Computed values

| Crystal | Space group | Method | Result |
|---|---|---|---|
| Rb2OsBr4Cl2 | C2/m | r2SCAN+rVV10 | field gradient Vzz (Rb) -1.20 ×10²¹ V/m²; field gradient's asymmetry (Rb) 0.80; quadrupole coupling size (Rb) 3.88 MHz; highest NQR line (Rb) 2.14 MHz; field gradient Vzz (Br) 39.7 ×10²¹ V/m²; field gradient's asymmetry (Br) 0.25 |
| Li2BaMg2Ge2 | No. 166 | r2SCAN | field gradient Vzz (Ge) 2.73 ×10²¹ V/m²; field gradient's asymmetry (Ge) 0.00; quadrupole coupling size (Ge) 12.9 MHz; highest NQR line (Ge) 2.16 MHz |